Calculated properties

* α-cristobalite SiO₂(101) surface with 4.9 single silanol groups/nm², reaction Zn-O-H* + SiH3(NiPr2) → Zn-O-SiH3* + HNiPr2 (next cycle's ligand exchange; following O-H* + ZnMe2 → O-ZnMe* + CH4 and then O-ZnMe* + H2O → O-Zn(OH)* + CH4; the grafted Zn is bonded to one O and one OH of the surface), in-plane supercell area of 1.63 nm²: transition-state theory on r2SCAN+rVV10 (remark: this method missed its lab check on barriers; a barrierless path may exist; a lower path may exist; the reference surface relaxed to a lower form) log10 of the rate constant of crossing the barrier in s⁻¹ (from the adsorbed state, 100 °C) 5.1, log10 of the rate constant of crossing the barrier in s⁻¹ (from the adsorbed state, 200 °C) 6.7, log10 of the rate constant of crossing the barrier in s⁻¹ (from the adsorbed state, 300 °C) 7.7, log10 of the rate constant of crossing the barrier in s⁻¹ (from the adsorbed state, 400 °C) 8.4
* β-Si₃N₄(101̄0) with a mixed termination of 4.5 NH₂ nm⁻² and 4.5 NH nm⁻², etch step (*N)2Si(OH)2 + H2O(g) + H2O(g) → (*N)Si(OH)3 + *NH + H2O(g) (H2O breaking the Si-N back bond, with a second H2O as the proton's relay; once the site has reacted with 1 H2O), simulation cell of 1.32 nm²: transition-state theory on HSE06-D3(BJ)//r2SCAN+rVV10 with a CCSD(T) cluster correction (remark: r2SCAN+rVV10 missed its lab check on barriers) log10 of the rate constant of crossing the barrier in s⁻¹ (from the adsorbed state, 25 °C) -35.2, log10 of the rate constant of crossing the barrier in s⁻¹ (from the adsorbed state, 250 °C) -15.4, log10 of the rate constant of crossing the barrier in s⁻¹ (from the adsorbed state, 600 °C) -4.9
* otherwise chlorine-terminated Si(001)-2×1 surface, reaction F* + H* → HF(g) (recombinative desorption) at the two atoms of one dimer (Ge-F and Ge-H), in-plane supercell area of 2.36 nm²: transition-state theory on RPBE//r2SCAN+rVV10 (remark: r2SCAN+rVV10 missed its lab check on barriers) log10 of the rate constant of crossing the barrier in s⁻¹ (400 °C) 1.5, log10 of the rate constant of crossing the barrier in s⁻¹ (600 °C) 4.2, log10 of the rate constant of crossing the barrier in s⁻¹ (800 °C) 5.9, log10 of the rate constant of crossing the barrier in s⁻¹ (1000 °C) 7.1